Calculated properties

At the PBEsol level, Si: the Si(001) surface with 1 Cl and 2 H added, structure d3235d shows an E$_{rel}$ (start = 0) of -0.81 eV.